Simulation summary

We ran PET-OMat-S (machine-learned potential) on a (101̄0)-oriented surface of dimanganese phosphide (Mn₂P) [P6̄2m, #189] (10.4 Å thick) and found that its surface energy γ is 1.96 J/m^2. When GaAl₄As₃Sb₂ [R3m, #160] is calculated with DFT-PBEsol, the mean atomic volume is 25.4 Å3/atom. When a (1 0 0)-oriented surface of MgFeF₄ [Cmmm, #65] (6.7 Å thick) is calculated with DFT-PBEsol, the calculated band-gap energy is 0.16 eV. When a (111)-oriented film of molybdenum (Mo) (~10 Å thick, outermost Mo replaced by W) is calculated with DFT-r2SCAN, the electron work function is 4.22 eV.